Computed values

crystal, symmetry, method, remark, result
Co₂CuAgO₄, "P6̄m2, #187", GGA-PBEsol, -, harmonic average of the effective mass of holes over crystal directions 3.722 m_0; G_VRH 62.65 GPa; Young's modulus (Voigt–Reuss–Hill average) 169.7 GPa; elastic stiffness c11 300.9 GPa; elastic stiffness c12 106.9 GPa
Ag2Bi2O2SSe, P4mm, r²SCAN, -, harmonic average of the effective mass of holes over crystal directions 0.468 m_0
BaCu2HfS4, I222, r²SCAN, -, harmonic average of the effective mass of holes over crystal directions 0.638 m_0
SrSbO₃, "R3̄, #148", GGA-PBEsol, -, harmonic average of the effective mass of holes over crystal directions 0.921 m_0; maximum zone-centre vibrational frequency of the computational cell 591.0 1/cm
ScSbGa2O6, Pcc2, HLE17, -, harmonic average of the effective mass of holes over crystal directions 1.824 m_0
CaNaAsO₄, "I4̄, #82", GGA-PBEsol, doubtful: two programs disagree under PBEsol, harmonic average of the effective mass of holes over crystal directions 6.639 m_0
InAg₅F₈, "C2/m, #12", GGA-PBEsol, doubtful: the gap is so narrow that the bands may be inverted, harmonic average of the effective mass of holes over crystal directions 5.356 m_0
Zn₄BeS₃Se₂, "R3m, #160", vdW-DF2, -, harmonic average of the effective mass of holes over crystal directions 0.342 m_0